Compound  Space group  Case  Theory  WF [eV]
BaNi2Al5  Immm  (103) surface, ending in Ni over BaAl5  DFT-r2SCAN  3.5
SmAuAl  #62  (100)-oriented surface, outermost layer Sm, subsurface Al  DFT-r2SCAN  2.5
Ca4ScZn5  #123  (001)-oriented surface, outermost layer Ca, subsurface Zn, Ca, Zn, Ca and Zn  DFT-r2SCAN  3.1
NiNb4S8  P63/mmc  (0001) surface, ending in 4 S over 4 Nb  DFT-r2SCAN  6.2
holmium nickel borocarbide  #139  (001)-oriented surface, outermost layer B, subsurface 2 Ni  DFT-r2SCAN  5.6
In3SeS3  I-43m  (110) surface, ending in half a plane of In2Se2S2 over In3SeS3  DFT-r2SCAN  4.4
Sr3Ag2Al7  #166  (10-11)-oriented surface, outermost layer Al, subsurface Sr and Ag  DFT-r2SCAN  2.9
Mn2Ga2Ge  #12  (001)-oriented surface, outermost layer Ga, subsurface Mn  DFT-r2SCAN  4.4
Mg9InBi2  P4/mmm  (100) surface, ending in Mg3InBi2 over 6 Mg  DFT-r2SCAN  3.8
L12 Ni3Pd  -  (111)-oriented surface, outermost layer Ni3Pd, subsurface Ni3Pd  DFT-r2SCAN  4.7
Mn2CoIn  #44  (011)-oriented surface, outermost layer In, subsurface Co  DFT-r2SCAN  4.2
AgMgO2  #65  (010)-oriented surface, outermost layer O, subsurface 2 Mg  DFT-r2SCAN  5.1
ZrNiAl-type LaPtSn  -  (11-21)-oriented surface, outermost layer 2 Pt, subsurface 2 La  DFT-r2SCAN  3.2
TaCr2  P63/mmc  (10-10) surface, ending in half a plane of Cr over 2 Cr and Ta2Cr  DFT-r2SCAN  4.1
bismuth ruthenium oxide  #227  (100)-oriented surface, outermost layer 2 O (out of 5 O), subsurface O, BiRu2 (out of Bi2Ru2) and O  DFT-r2SCAN  5.8
HfZr2Si2  #127  (110)-oriented surface, outermost layer a half layer of Si, subsurface Zr  DFT-r2SCAN  4.0
HfPtAl  P-62m  (11-21) surface, ending in PtAl over Hf  DFT-r2SCAN  4.4
Y2Pd2In  P4/mbm  (201) surface, ending in Pd over Y  DFT-r2SCAN  3.6
Zr3Ru4Sb  #166  (0001)-oriented surface, outermost layer Sb, subsurface Ru  DFT-r2SCAN  4.4
NdRh3Si2  #74  (110)-oriented surface, outermost layer a half layer of Rh, subsurface Si  DFT-r2SCAN  4.3
orthorhombic cobalt diantimonide  -  (101)-oriented surface, outermost layer Sb, subsurface Co  DFT-r2SCAN  4.7
Er5Au2Bi  #140  (101)-oriented surface, outermost layer a half layer of Er, subsurface Au  DFT-r2SCAN  3.1
La4Pd10In21  #12  (001)-oriented surface, outermost layer a half layer of In, subsurface In  DFT-r2SCAN  4.2
Zr4C3N  #221  (110)-oriented surface, outermost layer a half layer of Zr2C2, subsurface Zr2CN  DFT-r2SCAN  3.2